First-principles data

a-O₆₆.₆₇Ti₃₃.₃₃, Znᵢ / hybrid DFT (HSE06) (remark: this method failed its lab check; a learned potential made the glass; the carrier often lies away from the defect) / standard deviation over sites of the transition level above valence band (+2/+1) 0.13 eV / standard deviation over sites of the transition level above valence band (+1/0) 0.05 eV